First-principles data

| Compound | Space group | System | Functional | Remark | Formation energy E<sub>f</sub> [eV] |
|---|---|---|---|---|---|
| MgZnO2 | R3m | neutral O vacancy (next to 3 Mg and 1 Zn), 28-atom cell, from the pure elements | DFT (r2SCAN) | doubtful: it includes the strain energy of another functional's geometry | 5.93 |
| Mg<sub>5</sub>Pb | No. 155 | neutral Mg monovacancy (next to 9 Mg and 3 Pb), 24-atom supercell, Mg-rich conditions | DFT-PBEsol | doubtful | 0.45 |
| MgZn3O4 | P3m1 | neutral Zn vacancy (site 1 of 3), 32-atom cell, from the pure elements | DFT (r2SCAN) | - | 6.08 |
| NbWS2Te2 | P-6m2 | neutral W-on-Te antisite, 24-atom cell, from the pure elements | r2SCAN+rVV10 | doubtful: it includes the strain energy of another functional's geometry | 2.85 |
| Si<sub>5</sub>Ge<sub>4</sub>Sn | No. 44 | neutral Ge monovacancy (next to 2 Ge and 2 Si), 50 atoms per supercell, pure elements as reference | MACE-MPA-0 (machine-learned potential) | - | 2.16 |
| Li<sub>4</sub>Mg<sub>3</sub>Cd | No. 166 | neutral Li monovacancy (next to 1 Cd, 6 Li and 7 Mg), 32 atoms per supercell, pure elements as reference | DFT (r2SCAN) | doubtful: it includes the strain energy of another functional's geometry | 0.79 |
| SiO<sub>2</sub> | No. 46 | neutral O monovacancy (site 2 of 3), 36-atom supercell, O-rich conditions | DFT-PBE | doubtful: it includes the strain energy of another functional's geometry | 5.02 |
| W<sub>3</sub>MoSi<sub>8</sub> | No. 10 | neutral W monovacancy (site 2 of 2), 24 atoms per supercell, pure elements as reference | AM05 | doubtful: it includes the strain energy of another functional's geometry | 3.52 |
| Na<sub>3</sub>Sc<sub>3</sub>Ag<sub>6</sub>As<sub>4</sub>P<sub>2</sub> | No. 150 | neutral As monovacancy (next to 6 Ag and 3 Na), 36 atoms per supercell, pure elements as reference | DFT-PBE | - | 1.16 |
| Cd<sub>2</sub>MgZnS<sub>3</sub>Te | No. 6 | neutral Cd monovacancy (next to 3 S and 1 Te), 32 atoms per supercell, pure elements as reference | PBEsol+D3(BJ) | doubtful: it includes the strain energy of another functional's geometry | 3.56 |
| GeSi<sub>4</sub>C | No. 156 | neutral Si monovacancy (site 4 of 4), 24 atoms per supercell, pure elements as reference | MACE-MPA-0 (machine-learned potential) | - | 0.80 |
| CuPt-ordered InGaAs<sub>2</sub> | No. 160 | neutral Ga-on-In antisite, 28 atoms per supercell, pure elements as reference | DFT-PBE | doubtful: it includes the strain energy of another functional's geometry | -0.48 |